DFT results

The (101) surface of Cu2GeTe3 (Imm2) was studied in r2SCAN+rVV10, where its γ_surf equals 0.45 J/m2.
Within r2SCAN+rVV10, the Cu3GeTe4(103) surface (I-42m) is found to have a γ_surf of 0.62 J/m2.
the La3Ga8(110) surface (Immm) was studied in r²SCAN, where its γ_surf equals 0.99 J/m2.
the CuAu-I ordered InGaAs2(001) surface was studied in r2SCAN+rVV10, where its γ_surf equals 0.90 J/m2.
The (112) surface of CaAuIn (Pnma) was studied in r²SCAN, where its γ_surf equals 0.83 J/m2.
Within r²SCAN, the Zn4Se3S(11-23) surface (R3m) is found to have a γ_surf of 0.59 J/m2.
The (110) surface of Mg3ZnTe4 (P-43m) was studied in r²SCAN, where its γ_surf equals 0.36 J/m2.
the CuBC4N4(211) surface (P-43m) was studied in r²SCAN, where its γ_surf equals 0.39 J/m2.
Within r²SCAN, the (02-27) surface of Ba3Y4O9 (R32) is found to have a γ_surf of 0.94 J/m2.
Within r²SCAN, the Rb2HfTe3O12(10-11) surface (R-3m) (remark: may be polar) is found to have a γ_surf of 1.09 J/m2.
Within r²SCAN, the Ni3FeSe4(110) surface (P-43m) is found to have a γ_surf of 0.52 J/m2.
the HfZrN2(210) surface (P4/mmm) was studied in r²SCAN, where its γ_surf equals 2.11 J/m2.
the L12 HfAl3(111) surface (Pm-3m) was studied in r²SCAN, where its γ_surf equals 1.08 J/m2.
the CaMg5Zn2(121) surface (Immm) was studied in r²SCAN, where its γ_surf equals 0.78 J/m2.
Within r²SCAN, the Y3TaN4(010) surface (Cmmm) is found to have a γ_surf of 1.29 J/m2.
Within r2SCAN+rVV10, the Ga3AlN4(013) surface (Pm) is found to have a γ_surf of 2.31 J/m2.
Within r2SCAN+rVV10, the (11-20) surface of Bi4Se3S3 (R3m) is found to have a γ_surf of 0.57 J/m2.
the Ti3N2(11-23) surface (R-3c) was studied in r²SCAN, where its γ_surf equals 2.24 J/m2.
Within r²SCAN, the LiNi4Cd8(112) surface (I4/mmm) (spin polarization neglected) is found to have a γ_surf of 1.04 J/m2.
The (001) surface of TiMo7 (P4/mmm) was studied in r²SCAN, where its γ_surf equals 3.42 J/m2.
Within r²SCAN, the Mn3FeSi4(01-12) surface (R3) is found to have a γ_surf of 1.86 J/m2.
the Ca3Hg2(001) surface (P4/mbm) was studied in r²SCAN, where its γ_surf equals 0.64 J/m2.
The (110) surface of Fe2TiSi (Fm-3m) (no spin) was studied in r²SCAN, where its γ_surf equals 3.03 J/m2.
Within r²SCAN, the TiW3N4(111) surface (Pm-3m) (remark: perhaps lowered by a distortion) is found to have a γ_surf of 0.37 J/m2.
the Y5Zr3N8(01-12) surface (R-3m) was studied in r²SCAN, where its γ_surf equals 1.32 J/m2.
the LaGa2Al2(114) surface (I4/mmm) was studied in r²SCAN, where its γ_surf equals 0.89 J/m2.
the BaIrGa6(113) surface (P4/mmm) was studied in r²SCAN, where its γ_surf equals 0.98 J/m2.
The (111) surface of ZrCuGeAs (P4/nmm) was studied in r²SCAN, where its γ_surf equals 1.37 J/m2.
Within r²SCAN, the SrPt2Al2(105) surface (I4/mmm) is found to have a γ_surf of 1.14 J/m2.
Within r²SCAN, the BaCu2O2(100) surface (I4_1/amd) (remark: may be polar) is found to have a γ_surf of 0.86 J/m2.
Within r²SCAN, the SrPd2Si2(104) surface (I4/mmm) is found to have a γ_surf of 1.01 J/m2.
Within r²SCAN, the Ti4GeN3(20-23) surface (P6_3/mmc) is found to have a γ_surf of 1.89 J/m2.